{"formula": "LiICl₂", "sg": "P6₃/mmc, hexagonal", "case": "P = 2 GPa", "xc": "N12-SX", "electron effective mass m* [m_e]": 0.52}
{"formula": "Ge₂Bi₂Se₅", "case": "two-dimensional crystal", "xc": "LDA", "electron effective mass m* [m_e]": 0.11}
{"formula": "AuCoCl₃", "sg": "Cmc2₁, orthorhombic", "case": "at the lattice parameters of AgCoCl₃", "xc": "r²SCAN+D3(BJ)", "electron effective mass m* [m_e]": 2.35}
{"formula": "SnBrI", "sg": "Pnma, orthorhombic", "xc": "r²SCAN+rVV10", "electron effective mass m* [m_e]": 0.44}